Simulation summary

Formula & Case & Method & Remark & Common logarithm of the net per-site reaction rate in s⁻¹ at 250 °C, competition from other reactions ignored & Common logarithm of the net per-site reaction rate in s⁻¹ at 400 °C, competition from other reactions ignored & Common logarithm of the net per-site reaction rate in s⁻¹ at 550 °C, competition from other reactions ignored \\
\hline
bare noncrystalline Al2O3 & reaction MoO2Cl2 → MoO2Cl* + Cl* at a full inhibitor layer of (dimethylamino)trimethylsilane (bound by SiMe3(NMe2) → SiC4H12N* + CH3*; 0.9 per nm²), 10 Pa gas pressure, 1.11 nm² cell & transition-state theory on optB88-vdW//r2SCAN+rVV10 & not checked against measurements; one patch of a glass that a learned potential made; the product can fall back, so it assumes a further step that takes 1 s; with estimated vibrations & -5.8 & -6.5 & -8.0 \\